DFT results

LDA run on ordered W₀.₅Mo₀.₅S₂ (space group Pmmn), nanosheet, 2L finished: electron affinity = 4.4 eV
PBEsol run on silver(I) selenide(010) (space group Cmcm), 7.8 Å thick film finished: electron affinity = 4.2 eV
PBE run on ordered Hg₀.₅Zn₀.₅S(11-20) (space group R3m), 8.1 Å thick film finished: electron affinity = 4.5 eV
LDA run on zinc-blende boron monoarsenide(110), 11.9 Å thick film finished: electron affinity = 5.1 eV
HSE03 run on BSb (space group F-43m), (110) surface, 3.7 Å film finished: electron affinity = 3.9 eV
PBEsol run on hexagonal gadolinium(III) chloride(0001), 6.1 Å thick film finished: electron affinity = 5.3 eV
PBE run on Cs₂PtC₂(11-20) (space group P-3m1), 8.6 Å thick film finished: electron affinity = 1.6 eV
HSE06@PBE run on ordered LaGa₀.₅Al₀.₅O₃(100) (space group I4/m), 10.8 Å thick film finished: electron affinity = 2.4 eV
r2SCAN run on PtZrSnSe6, sheet finished: electron affinity = 5.0 eV
PBEsol run on theta-aluminium oxide(100) (space group C2/m), 5.8 Å thick film finished: electron affinity = 2.7 eV; vs experimental value: Al2O3 (amorphous): electron affinity = 3 eV
LDA run on SnSi₂O₆(001) (space group C2/c), 5.1 Å thick film finished: electron affinity = 5.3 eV
HSE06@PBE run on chalcopyrite LISe(110), 6.3 Å thick film finished: electron affinity = 3.6 eV